When Ca2SeF2 in P-3m1 is calculated with r2SCAN meta-GGA, the lattice constant a is 4.000 Å, the lattice constant c is 6.650 Å, the density is 3.553 g/cm³, the mean distance to the nearest neighbour is 2.433 Å and the mean distance from Se to its 6 nearest neighbours is 2.913 Å.